According to PBEsol (partly with r2SCAN force constants) + T-matrix and Boltzmann transport, titanium substituting for silicon (Ti_Si) in β-Si3N4 (uncharged defects, concentration 1×10^20 cm^-3) (remark: the same calculation in r2SCAN missed its lab check; this method makes the pure crystal's conductivity far too high) has an avg. phonon-defect relaxation rate 1/τ_def (f = 2 THz) of 0.91 ns⁻¹, an avg. phonon-defect relaxation rate 1/τ_def (f = 3 THz) of 9.5 ns⁻¹, an avg. phonon-defect relaxation rate 1/τ_def (f = 4 THz) of 23 ns⁻¹, an avg. phonon-defect relaxation rate 1/τ_def (f = 6 THz) of 140 ns⁻¹, an avg. phonon-defect relaxation rate 1/τ_def (f = 8 THz) of 110 ns⁻¹ and an avg. phonon-defect relaxation rate 1/τ_def (f = 12 THz) of 78 ns⁻¹. According to r2SCAN + T-matrix and Boltzmann transport, F on C's site in C (Fd-3m) (charge +1, no free-carrier scattering, 1e20 defects/cm³) (remark: this method missed its lab check on dopants that give free carriers) has an avg. phonon-defect relaxation rate 1/τ_def (f = 4 THz) of 0.69 ns⁻¹, an avg. phonon-defect relaxation rate 1/τ_def (f = 6 THz) of 6.2 ns⁻¹, an avg. phonon-defect relaxation rate 1/τ_def (f = 8 THz) of 120 ns⁻¹, an avg. phonon-defect relaxation rate 1/τ_def (f = 12 THz) of 71 ns⁻¹, an avg. phonon-defect relaxation rate 1/τ_def (f = 16 THz) of 100 ns⁻¹ and an avg. phonon-defect relaxation rate 1/τ_def (f = 24 THz) of 100 ns⁻¹. At the HSE06 (partly with r2SCAN force constants) + T-matrix and Boltzmann transport level, In on Si's site in diamond cubic Si (Fd-3m) (charge -1, no free-carrier scattering, 1e20 defects/cm³) (remark: the same calculation in r2SCAN missed its lab check on dopants that give free carriers) shows an avg. phonon-defect relaxation rate 1/τ_def (f = 1 THz) of 0.38 ns⁻¹, an avg. phonon-defect relaxation rate 1/τ_def (f = 1.5 THz) of 3.4 ns⁻¹, an avg. phonon-defect relaxation rate 1/τ_def (f = 2 THz) of 41 ns⁻¹, an avg. phonon-defect relaxation rate 1/τ_def (f = 3 THz) of 93 ns⁻¹, an avg. phonon-defect relaxation rate 1/τ_def (f = 4 THz) of 96 ns⁻¹ and an avg. phonon-defect relaxation rate 1/τ_def (f = 6 THz) of 93 ns⁻¹. At the r2SCAN + T-matrix and Boltzmann transport level, iron substituting for carbon (Fe_C) in 4H-SiC (4H, Fe_C(k), q = +2, 2 unpaired spins, relaxed off-center, no phonon–carrier scattering, n_def = 1×10²⁰ cm⁻³) (remark: this method missed its lab check on dopants that give free carriers; the defect's scattering is probably a little low; leaves out scattering by the defect's spin or reorientation) shows an avg. phonon-defect relaxation rate 1/τ_def (f = 2 THz) of 0.56 ns⁻¹, an avg. phonon-defect relaxation rate 1/τ_def (f = 3 THz) of 5.8 ns⁻¹, an avg. phonon-defect relaxation rate 1/τ_def (f = 4 THz) of 200 ns⁻¹, an avg. phonon-defect relaxation rate 1/τ_def (f = 6 THz) of 110 ns⁻¹, an avg. phonon-defect relaxation rate 1/τ_def (f = 8 THz) of 170 ns⁻¹ and an avg. phonon-defect relaxation rate 1/τ_def (f = 12 THz) of 150 ns⁻¹. At the HSE06 (partly with r2SCAN force constants) + T-matrix and Boltzmann transport level, C on O's site in alpha-Al2O3 (R-3c) (charge -1, 1 unpaired electron, no free-carrier scattering, 1e20 defects/cm³) (remark: the same calculation in r2SCAN missed its lab check on dopants that give free carriers; the defect's scattering is probably a little low; leaves out scattering by the defect's spin or reorientation) shows an avg. phonon-defect relaxation rate 1/τ_def (f = 2 THz) of 0.12 ns⁻¹, an avg. phonon-defect relaxation rate 1/τ_def (f = 3 THz) of 0.60 ns⁻¹, an avg. phonon-defect relaxation rate 1/τ_def (f = 4 THz) of 2.0 ns⁻¹, an avg. phonon-defect relaxation rate 1/τ_def (f = 6 THz) of 24 ns⁻¹, an avg. phonon-defect relaxation rate 1/τ_def (f = 8 THz) of 71 ns⁻¹ and an avg. phonon-defect relaxation rate 1/τ_def (f = 12 THz) of 97 ns⁻¹. At the HSE06 (partly with r2SCAN force constants) + T-matrix and Boltzmann transport level, manganese substituting for silicon (Mn_Si) in zinc blende GeSi (No. 216) (chemically ordered model, uncharged defects at 1E20/cm³, 3 unpaired e⁻ per defect) (remark: the same calculation in r2SCAN missed its lab check; leaves out scattering by the defect's spin or reorientation; rough, as its electronic state depends on the k-points; the real, disordered material conducts heat much less well) shows an avg. phonon-defect relaxation rate 1/τ_def (f = 0.5 THz) of 0.17 ns⁻¹, an avg. phonon-defect relaxation rate 1/τ_def (f = 1 THz) of 4.1 ns⁻¹, an avg. phonon-defect relaxation rate 1/τ_def (f = 1.5 THz) of 58 ns⁻¹, an avg. phonon-defect relaxation rate 1/τ_def (f = 2 THz) of 360 ns⁻¹, an avg. phonon-defect relaxation rate 1/τ_def (f = 3 THz) of 110 ns⁻¹ and an avg. phonon-defect relaxation rate 1/τ_def (f = 4 THz) of 93 ns⁻¹. At the PBEsol (partly with r2SCAN force constants) + T-matrix and Boltzmann transport level, magnesium substituting for zinc (Mg_Zn) in ZnO (uncharged defects, concentration 1×10^20 cm^-3) (remark: the same calculation in r2SCAN missed its lab check) shows an avg. phonon-defect relaxation rate 1/τ_def (f = 1.5 THz) of 0.42 ns⁻¹, an avg. phonon-defect relaxation rate 1/τ_def (f = 2 THz) of 1.3 ns⁻¹, an avg. phonon-defect relaxation rate 1/τ_def (f = 3 THz) of 12 ns⁻¹ and an avg. phonon-defect relaxation rate 1/τ_def (f = 4 THz) of 31 ns⁻¹. At the HSE06 (partly with r2SCAN force constants) + T-matrix and Boltzmann transport level, gold substituting for gallium (Au_Ga) in monoclinic Ga2O3 (octahedral Ga position, defect charge +2, N_defect = 1 x 10^20 cm^-3, carrier scattering of phonons omitted) (remark: the same calculation in r2SCAN missed its lab check on dopants that give free carriers; the defect's scattering is probably a little low; the longest shear waves are probably too slow) shows an avg. phonon-defect relaxation rate 1/τ_def (f = 1 THz) of 0.50 ns⁻¹. At the r2SCAN + T-matrix and Boltzmann transport level, N on O's site in rutile SnO2 (P42/mnm) (neutral, 1 unpaired electron, 1e20 defects/cm³) (remark: this method missed its lab check; leaves out scattering by the defect's spin or reorientation) shows an avg. phonon-defect relaxation rate 1/τ_def (f = 1.5 THz) of 0.12 ns⁻¹, an avg. phonon-defect relaxation rate 1/τ_def (f = 2 THz) of 0.46 ns⁻¹, an avg. phonon-defect relaxation rate 1/τ_def (f = 3 THz) of 4.1 ns⁻¹, an avg. phonon-defect relaxation rate 1/τ_def (f = 4 THz) of 6.6 ns⁻¹, an avg. phonon-defect relaxation rate 1/τ_def (f = 6 THz) of 5.9 ns⁻¹ and an avg. phonon-defect relaxation rate 1/τ_def (f = 8 THz) of 24 ns⁻¹. At the r2SCAN + T-matrix and Boltzmann transport level, Au on Al's site in wurtzite AlN (P63mc) (charge +1, 3 unpaired electrons, no free-carrier scattering, 1e20 defects/cm³) (remark: this method missed its lab check on dopants that give free carriers; the defect's scattering is probably a little low; leaves out scattering by the defect's spin or reorientation) shows an avg. phonon-defect relaxation rate 1/τ_def (f = 2 THz) of 85 ns⁻¹, an avg. phonon-defect relaxation rate 1/τ_def (f = 3 THz) of 110 ns⁻¹, an avg. phonon-defect relaxation rate 1/τ_def (f = 4 THz) of 42 ns⁻¹, an avg. phonon-defect relaxation rate 1/τ_def (f = 6 THz) of 48 ns⁻¹, an avg. phonon-defect relaxation rate 1/τ_def (f = 8 THz) of 97 ns⁻¹ and an avg. phonon-defect relaxation rate 1/τ_def (f = 12 THz) of 140 ns⁻¹. At the PBEsol (partly with r2SCAN force constants) + T-matrix and Boltzmann transport level, vanadium substituting for indium in InP (1×10^20 uncharged defects per cm³, each with 2 unpaired electrons) (remark: the same calculation in r2SCAN missed its lab check; leaves out scattering by the defect's spin or reorientation) shows an avg. phonon-defect relaxation rate 1/τ_def (f = 0.5 THz) of 0.041 ns⁻¹, an avg. phonon-defect relaxation rate 1/τ_def (f = 1 THz) of 1.2 ns⁻¹, an avg. phonon-defect relaxation rate 1/τ_def (f = 1.5 THz) of 12 ns⁻¹, an avg. phonon-defect relaxation rate 1/τ_def (f = 2 THz) of 41 ns⁻¹ and an avg. phonon-defect relaxation rate 1/τ_def (f = 3 THz) of 71 ns⁻¹. At the r2SCAN + T-matrix and Boltzmann transport level, chromium substituting for beryllium (Cr_Be) in wurtzite BeO (No. 186) (1 × 10^20 defects per cm^3, each with charge -1 and 5 unpaired electrons, no phonon scattering by free carriers) (remark: this method missed its lab check on dopants that give free carriers; the defect's scattering is probably a little low; leaves out scattering by the defect's spin or reorientation) shows an avg. phonon-defect relaxation rate 1/τ_def (f = 3 THz) of 11 ns⁻¹, an avg. phonon-defect relaxation rate 1/τ_def (f = 4 THz) of 430 ns⁻¹, an avg. phonon-defect relaxation rate 1/τ_def (f = 6 THz) of 68 ns⁻¹, an avg. phonon-defect relaxation rate 1/τ_def (f = 8 THz) of 66 ns⁻¹, an avg. phonon-defect relaxation rate 1/τ_def (f = 12 THz) of 130 ns⁻¹ and an avg. phonon-defect relaxation rate 1/τ_def (f = 16 THz) of 150 ns⁻¹. At the HSE06 (partly with r2SCAN force constants) + T-matrix and Boltzmann transport level, V on Ga's site in ZnInGaO4 (R3m) (ordered model, charge +2, no free-carrier scattering, 1e20 defects/cm³) (remark: the same calculation in r2SCAN missed its lab check on dopants that give free carriers; the defect's scattering is probably a little low; the real, disordered material conducts heat much less well) shows an avg. phonon-defect relaxation rate 1/τ_def (f = 0.5 THz) of 0.013 ns⁻¹, an avg. phonon-defect relaxation rate 1/τ_def (f = 1 THz) of 0.18 ns⁻¹, an avg. phonon-defect relaxation rate 1/τ_def (f = 1.5 THz) of 0.78 ns⁻¹, an avg. phonon-defect relaxation rate 1/τ_def (f = 2 THz) of 2.5 ns⁻¹, an avg. phonon-defect relaxation rate 1/τ_def (f = 3 THz) of 34 ns⁻¹ and an avg. phonon-defect relaxation rate 1/τ_def (f = 4 THz) of 42 ns⁻¹. According to r2SCAN + T-matrix and Boltzmann transport, hydrogen substituting for arsenic (H_As) in GaAs (charge state -2, off-site H (interstitial–vacancy-like), free-carrier scattering neglected, defect concentration 1×10²⁰ cm⁻³) (remark: this method missed its lab check on dopants that give free carriers; the defect's scattering is probably a little low; rough, as an atom is too loosely held to be harmonic) has an avg. phonon-defect relaxation rate 1/τ_def (f = 0.5 THz) of 3.3 ns⁻¹, an avg. phonon-defect relaxation rate 1/τ_def (f = 1 THz) of 140 ns⁻¹, an avg. phonon-defect relaxation rate 1/τ_def (f = 1.5 THz) of 78 ns⁻¹, an avg. phonon-defect relaxation rate 1/τ_def (f = 2 THz) of 100 ns⁻¹, an avg. phonon-defect relaxation rate 1/τ_def (f = 3 THz) of 110 ns⁻¹ and an avg. phonon-defect relaxation rate 1/τ_def (f = 4 THz) of 140 ns⁻¹. At the PBEsol (partly with r2SCAN force constants) + T-matrix and Boltzmann transport level, arsenic substituting for zirconium (As_Zr) in monoclinic ZrO2 (charge state -1, free-carrier scattering neglected, defect concentration 1 × 10²⁰ cm⁻³) (remark: the same calculation in r2SCAN missed its lab check on dopants that give free carriers; the defect's scattering is probably a little low; the host's anharmonic force constants fit less well than usual) shows an avg. phonon-defect relaxation rate 1/τ_def (f = 1.5 THz) of 0.77 ns⁻¹, an avg. phonon-defect relaxation rate 1/τ_def (f = 2 THz) of 2.7 ns⁻¹, an avg. phonon-defect relaxation rate 1/τ_def (f = 3 THz) of 23 ns⁻¹, an avg. phonon-defect relaxation rate 1/τ_def (f = 4 THz) of 62 ns⁻¹, an avg. phonon-defect relaxation rate 1/τ_def (f = 6 THz) of 71 ns⁻¹ and an avg. phonon-defect relaxation rate 1/τ_def (f = 8 THz) of 95 ns⁻¹.